DFT results

formula; symmetry; method; result
Ba3Bi4O12; P4/mmm, #123; r²SCAN; "density 7.63 g/cc; ΔE vs. competing phases 9 meV atom⁻¹; cohesion energy 4.35 eV atom⁻¹; DOS at E_F 0.08 per eV per atom"
LiHfRhSn; F-43m, #216; DD-r2SCANH with spin-orbit coupling; DD-r²SCANH E_g(min. direct) − E_g(fundamental) 0.53 eV
V2O5; P6/mmm, #191; G0W0@r2SCAN, with spin-orbit coupling where it matters, averaged at 300 K, over all directions; ⟨m_e*⟩ (G₀W₀) 0.78 m_0
TaW7; Im-3m, #229; r²SCAN; net magnetization 0.00 μB per atom